{"compound": "Ru3IrCu2Al6", "space_group": "P4mm", "system": "neutral Ru vacancy (site 1 of 3), 48-atom cell", "method": "r²SCAN", "average outward breathing displacement of the defect's nearest neighbours [angstrom]": -0.004, "maximum host-atom displacement [angstrom]": 0.033}
{"compound": "Sr2OTe", "space_group": "Cmcm", "system": "(110) surface, 16.2 Å film", "method": "GGA-PBEsol", "ionisation energy [eV]": 4.34}
{"compound": "Ti3CN2", "space_group": "Cmcm", "method": "GGA-PBEsol", "cell volume per atom [Å³ per atom]": 9.5}
{"compound": "Ti4SiC2As", "space_group": "P-6m2", "method": "GGA-PBEsol", "density of states within about 0.2 eV of the Fermi energy [states/eV per atom]": 0.455, "Voigt–Reuss–Hill shear modulus [GPa]": 96.57, "VRH-averaged elastic modulus E [GPa]": 245.2, "C11 [GPa]": 258.1, "C12 [GPa]": 122.6, "C13 [GPa]": 135.2}
{"compound": "Ca2LaYGa4Si3Ge", "space_group": "Cm", "method": "GGA-PBEsol", "density of states within about 0.4 eV of the Fermi energy [states/eV per atom]": 0.361, "ΔH_mix relative to Ca2LaYGa4Si4 (C2/m) and Ca2LaYGa4Ge4 (C2/m) [meV/atom]": 1.959}
{"compound": "rock salt magnesium oxide", "system": "Pt dopant on a Mg site, substituted fraction x = 1/27", "method": "DD-r2SCANH", "calculated maximum gap around the Fermi energy [eV]": 5.441, "calculated energy gap between occupied and unoccupied states [eV]": 5.441, "net spin magnetic moment per cell [μ_B]": 2, "maximum atom-resolved spin moment [μ_B]": 1.387, "observed": "undoped MgO (Fm-3m): band gap 7.8 eV (direct)"}
{"compound": "cobalt sulfarsenide", "space_group": "Pmn21", "system": "(010) surface plane, thickness t = 9.1 Å", "method": "SevenNet-l3i5 (machine-learned potential)", "specific surface energy [J/m2]": 1.68}
{"compound": "gold", "space_group": "C2/m", "system": "(110) surface plane, thickness t = 9.9 Å", "method": "rMS-RPBEl", "calculated bandgap energy [eV]": 0.00, "observed": "bulk Au (Fm-3m): band gap 0 eV (a metal, no gap)"}
{"compound": "Ti3V2Al", "space_group": "Cmmm", "method": "PET-MAD-S 1.6 (machine-learned potential)", "remark": "doubtful: it relaxed to a cell whose proportions differ from the given one's by over 8%", "heat of formation [eV/atom]": -0.09}
{"compound": "Cd2SnGeP4", "space_group": "I-4", "system": "(100) surface plane, thickness t = 11.6 Å", "method": "GGA-PBEsol", "specific surface energy [J/m2]": 0.73}
{"compound": "VCoPtPd", "space_group": "I-4m2", "method": "GGA-PBEsol", "remark": "doubtful", "a-axis lattice constant [angstrom]": 3.740, "length of lattice vector c [angstrom]": 7.496, "volumetric mass density [g/cm3]": 13.03, "average nearest-neighbor distance [angstrom]": 2.644, "minimum nearest-neighbour distance [angstrom]": 2.644}
{"compound": "Pd6Ga8Al", "space_group": "R-3", "method": "r2SCAN+SOC", "density of states within about 0.4 eV of the Fermi energy [states/eV per atom]": 0.234}
{"compound": "thorium nitride fluoride", "space_group": "R-3m", "system": "(10-10) surface plane, thickness t = 5.7 Å", "method": "r2SCAN+SOC", "electron affinity χ [eV]": 2.91}
{"compound": "Ti2Nb3Ru5", "system": "film, in (100) orientation,, ~13 Å thick ({211} of the parent cubic lattice), outermost Ru replaced by Co", "method": "HISS", "WF [eV]": 4.06}
{"compound": "Ti8N3O", "space_group": "C2/m", "system": "neutral Ti interstitial, 36-atom cell, chemical potentials of the pure elements", "method": "vdW-DF3-opt2", "remark": "doubtful: it includes the strain energy of another functional's geometry", "E_f [eV]": 4.63}
{"compound": "V4PS8", "space_group": "F-43m", "system": "In dopant on a vanadium site, substituted fraction x = 1/8", "method": "PBEsol+DMFT", "maximum dynamically screened moment of a d shell in the paramagnetic state [μ_B]": 0.647, "maximum instantaneous local moment of a d shell [μ_B]": 1.901}
{"compound": "Hf2IrCo2", "space_group": "P4/mbm", "system": "(100) surface plane, thickness t = 9.9 Å", "method": "HSE", "spin polarization near EF [%]": 31.19, "maximum atom-resolved spin moment [μ_B]": 2.141}
{"compound": "CaPdAgZn", "space_group": "R3m", "method": "SCAN+rVV10", "remark": "doubtful: it includes the strain energy of another functional's geometry", "heat of formation [eV/atom]": -0.41}
{"compound": "CaP", "space_group": "P-62m", "system": "As substituting for P (site 2 of 2), 1 in 36", "method": "GGA-PBEsol", "substitution energy [eV]": 0.10}
{"compound": "Bi3GaS3Te2Se", "space_group": "Pm", "method": "r2SCAN+rVV10", "cell volume per atom [Å³ per atom]": 28.7}
{"compound": "ZrAgZn2", "space_group": "Fm-3m", "system": "Mg dopant on a Zn site, substituted fraction x = 1/16", "method": "r2SCAN+SOC", "density of states within about 0.4 eV of the Fermi energy [states/eV per atom]": 0.398}
{"compound": "Y5S7", "space_group": "C2/m", "system": "neutral Y monovacancy (site 3 of 3), 36 atoms/cell", "method": "r²SCAN", "density of states within about 0.4 eV of the Fermi energy [states/eV per atom]": 0.002}
{"compound": "CaLaCo4Ge4", "space_group": "P4/mmm", "system": "Y dopant on a La site, substituted fraction x = 1/4", "method": "GGA-PBEsol", "substitution energy [eV]": -0.19}
{"compound": "Ta7Cr", "space_group": "R-3m", "system": "neutral B interstitial, 32-atom cell, Cr-rich", "method": "HSE", "remark": "doubtful: it includes the strain energy of another functional's geometry", "E_f [eV]": -0.76}